Simulation summary

DD-PBE0 run on chlorine substituting for oxygen in amorphous InGaZnO4 (remark: a learned potential made the glass; not checked against measurements; some of its traps are shallow in r2SCAN, and may ionise in a larger cell) finished: site-to-site standard deviation of the +1/-1 thermodynamic transition level = 0.42 eV